First-principles data

Compound	Case	Method	Remark	Result
initially bare W(110) after adding 14.2 O per nm²	one impact of a neutral 15 eV Ar atom, incident along the normal, aimed at a point 0.1 Å from the middle of the widest gap between the top atoms, on a line that passes 1.47 Å from O 1.2 Å above the top and 1.59 Å from O 1.2 Å above the top, slab at 0 K, depths below the host's highest atom, negative above it	r2SCAN molecular dynamics	one trajectory, not a mean	depth of the impinging particle after 1.3 fs of simulation time -4.18 Å; depth of the impinging particle after 8.9 fs of simulation time -3.53 Å; depth of the impinging particle after 16.6 fs of simulation time -2.90 Å; depth of the impinging particle after 26.3 fs of simulation time -2.20 Å; depth of the impinging particle after 45.3 fs of simulation time -1.64 Å; depth of the impinging particle after 47.5 fs of simulation time -1.65 Å
α-Al2O3(0001), hydroxylated (bridging OH: 15.3 per nm²)	one impact of a neutral 50 eV Ar atom, incident along the surface normal, on a trajectory passing 1.44 Å from the H atom 0.8 Å above the top and 0.95 Å from the O atom at the top, substrate at 0 K, depth measured down from the topmost host atom, negative above it	r2SCAN molecular dynamics	one trajectory, not a mean	depth of the impinging particle after 25.1 fs of simulation time -0.11 Å; depth of the impinging particle after 32 fs of simulation time 0.54 Å; depth of the impinging particle after 114.1 fs of simulation time 1.12 Å; depth of the impinging particle after 177.3 fs of simulation time -0.69 Å; depth of the impinging particle after 211.5 fs of simulation time -1.89 Å; depth of the impinging particle after 260.9 fs of simulation time -3.72 Å
a-Si3N4 with F and NH after structural rearrangement	one impact of a neutral 25 eV H atom, incident along the surface normal, on a trajectory passing 1.77 Å from the H atom 0.7 Å above the top and 1.30 Å from the N atom at the top, substrate at 0 K, depth measured down from the topmost host atom, negative above it	r2SCAN molecular dynamics	one trajectory, not a mean; a learned potential made the glass	depth of the impinging particle after 5.7 fs of simulation time 0.79 Å; depth of the impinging particle after 6.2 fs of simulation time 0.90 Å; depth of the impinging particle after 18 fs of simulation time 2.05 Å; depth of the impinging particle after 31 fs of simulation time 2.65 Å; depth of the impinging particle after 44.4 fs of simulation time 2.98 Å; depth of the impinging particle after 58.4 fs of simulation time 4.43 Å
bare monoclinic HfO2(-111)	one impact of a neutral 25 eV He atom, incident along the normal, on a line that passes 0.80 Å from O 1.2 Å below the top and 1.59 Å from Hf 1.2 Å below the top, slab at 0 K, depths below the host's highest atom, negative above it	r2SCAN molecular dynamics	one trajectory, not a mean	depth of the impinging particle after 0.4 fs of simulation time -2.07 Å; depth of the impinging particle after 2.2 fs of simulation time -1.42 Å; depth of the impinging particle after 4.1 fs of simulation time -0.77 Å; depth of the impinging particle after 6 fs of simulation time -0.12 Å; depth of the impinging particle after 8.1 fs of simulation time 0.51 Å; depth of the impinging particle after 10.7 fs of simulation time 1.07 Å
bare α-quartz SiO2(0001), closed by siloxane bridges	one impact of a neutral 50 eV Ar atom, incident along the normal, aimed at a point 0.1 Å from the highest Si atom, on a line that passes 1.57 Å from O at the top and 1.51 Å from O 0.1 Å below the top, slab at 0 K, depths below the host's highest atom, negative above it	r2SCAN molecular dynamics	one trajectory, not a mean	depth of the impinging particle after 44.2 fs of simulation time -0.93 Å; depth of the impinging particle after 63.8 fs of simulation time -1.57 Å; depth of the impinging particle after 81.6 fs of simulation time -2.16 Å
Si(100)-(2×1) with Br-saturated dimers (1 Br on each dimer Si)	one impact of a neutral 50 eV Ar atom, off-normal angle 75°, line of incidence missing Br at 2.1 Å above the top by 1.18 Å and Br at 2.1 Å above the top by 0.66 Å, substrate at 0 K, z measured downward from the highest host atom, z < 0 above	r2SCAN molecular dynamics	one trajectory, not a mean	depth of the impinging particle after 164.8 fs of simulation time -6.10 Å
initially bare TiN(100), after adding 8.4 Cl per nm²	one impact of a neutral 25 eV Ar atom, incident along the normal, aimed at a point 0.1 Å from the highest atom, which is Cl, on a line that passes 0.10 Å from Cl 2.2 Å above the top and 0.10 Å from Ti at the top, slab at 0 K, depths below the host's highest atom, negative above it	r2SCAN molecular dynamics	one trajectory, not a mean	depth of the impinging particle after 62.6 fs of simulation time -3.74 Å; depth of the impinging particle after 85.7 fs of simulation time -4.29 Å; depth of the impinging particle after 108.1 fs of simulation time -4.85 Å; depth of the impinging particle after 129.8 fs of simulation time -5.40 Å